compound & case & functional & remark & change in vacuum level on adsorption (after minus before) [eV] \\
\hline
monoclinic HfO$_{2}$(001) hydroxylated to 7.6 bridged OH groups/nm² & intact adsorbed CO2, coverage 0.95 × 10¹⁴ cm⁻² & r2SCAN on r2SCAN+rVV10 geometries & a bond of the surface opens & 0.65 \\
(0001)-oriented β-Si$_{3}$N$_{4}$ with surface concentrations of 6.0 × 10¹⁴ NH$_{2}$/cm² and 6.0 × 10¹⁴ NH/cm² & adsorbed product of the step N-H* + VOCl3 → N-VOCl2* + HCl, coverage 0.67 × 10¹⁴ cm⁻² & r2SCAN on r2SCAN+rVV10 geometries & the product may have lower forms & 0.92 \\
hydroxylated α-Al$_{2}$O$_{3}$(0001) slab carrying 15.3 bridging OH groups per square nanometer of surface & intact adsorbed SiMe3(NHSiMe3), coverage 0.73 × 10¹⁴ cm⁻² & r2SCAN on r2SCAN+rVV10 geometries & - & 0.25 \\